{"compound": "C on Si's site near the interface of nitrided SiO2 on 4H-SiC(11-20)", "system": "2.3 Å into the 4H-SiC from interface 2, at a site bonded to 3 C + 1 N", "method": "HSE06", "remark": "one site in one model; one charge is only metastable; this method missed its lab check", "ε(+1/0) − E_VBM, 4H-SiC [eV]": -0.34, "E_C − ε(+1/0) of 4H-SiC [eV]": 3.48, "+1/0 trap level above the valence band edge of amorphous SiO2 [eV]": 2.25, "(+1/0) charge transition level below the CBM of amorphous SiO2 [eV]": 5.22, "ε(0/-1) − E_VBM, 4H-SiC [eV]": 3.29, "E_C − ε(0/-1) of 4H-SiC [eV]": -0.15}